Calculated properties

Ba3GeO5 [I4/mcm, No. 140]
functional: DFT (r2SCAN)
density: 6.02 g/cc
energy above the convex hull of competing phases: -9 meV/atom
cohesive energy (E_coh): 5.42 eV per atom
observed: Ba3GeO5 (tetragonal): density = 5.79 g/cm³

Zr2InN [P63/mmc, No. 194]
functional: r2SCAN+rVV10
density: 7.46 g/cc
energy above the convex hull of competing phases: -15 meV/atom
cohesive energy (E_coh): 6.12 eV per atom
D(EF): 0.40 per eV per atom
observed: density = 7.53 g/cm³ (theoretical density from lattice parameters)

Ti4NbGe3 [P-31m, No. 162]
functional: DFT (r2SCAN)
density: 6.38 g/cc
energy above the convex hull of competing phases: 4 meV/atom
cohesive energy (E_coh): 5.31 eV per atom
D(EF): 0.62 per eV per atom

SrHg2F6 [P-3m1, No. 164]
functional: DFT (r2SCAN)
density: 7.48 g/cc
energy above the convex hull of competing phases: 6 meV/atom
cohesive energy (E_coh): 3.37 eV per atom